Simulation summary

| compound | system | method | remark | result |
|---|---|---|---|---|
| low-cristobalite SiO₂ (101) facet terminated by single silanols at 4.9/nm² | Sb atom (in ClHOSb; bonded to O and Cl, and to O of the surface) of the adsorbed product of the step O-SbCl2* + H2O → O-SbCl(OH)* + HCl (earlier: SbCl3 binds at O-H and loses Cl as HCl), surface coverage 0.61 nm⁻² | HSE06 ΔSCF on r²SCAN+rVV10 geometries | its lab check passed, but had no case like this; its calibration, in a metal, may not carry over; the product may have lower forms; less sure, as electrons probably drifted into a level that the hole pulls down | EB(Sb 3d5/2) (adsorbate-free surface E_vac = 0, calibrated to one experimental line) 536.92 eV |
| hydroxylated α-Al₂O₃(0001) surface (15.3 bridging OH nm⁻²) | reaction O-H* + SiH2Cl2 → O-SiH2Cl* + HCl (first ligand exchange), lateral cell area of 1.37 nm² | ωB97M-V//r²SCAN+rVV10 | r2SCAN+rVV10 missed its lab check on barriers; the path ends above the lowest product, and the step's own rise may be far lower | overall reaction barrier, maximum energy rise from any state to a subsequent state, including product desorption 0.60 eV |